Computed values

According to a search for hops corrected in HSE06 (with a learned potential, which alone relaxed some or all structures), yttrium gallium garnet (Y3Ga5O12) has a HSE06-calculated migration energy Em for 3D diffusion of H_i of 0.465 eV.
According to a search for hops corrected in HSE06 (with a learned potential, which alone relaxed some or all structures), ferroelectric LiTaO3 (R3c) has a HSE06-calculated migration energy Em for 3D diffusion of H_i of 0.897 eV.